Task: estimate the DFT-r2SCAN result for S substituting for Si at the (113) twin boundary in C54 TiSi2 (substituting for Si 0.5 Å from the boundary plane, one solute atom per 0.72 nm², with a the shortest axis and c the longest) (remark: not checked against measurements).
Answer: bulk-to-segregation-site energy difference for the solute, substitutional in bulk TiSi₂ as reference (negative = exothermic segregation) -0.11 eV